How well do first-principles methods describe HgSb2O6 (P-31m)?

Lattice constant a. Calculations give 5.363 Å with DFT (PBE). Measurements give 5.27 Å (PbSb2O6 type).

Lattice constant c. Calculations give 5.024 Å with DFT (PBE). Experiment gives 4.81 Å (PbSb2O6 type).